Simulation summary

We ran r2SCAN on V₂WO₅N in Pc (distant pair) and found that its density of electronic states g(E) within roughly 0.4 eV on either side of the Fermi level is 0.332 states/eV per atom, its near-EF spin polarization is 99.90 %, its total magnetic moment per cell is 6 μ_B, its maximum spin magnetic moment on a single atom is 1.244 μ_B and its pairwise interaction energy ΔE_int (positive = repulsive) is 0.036 eV.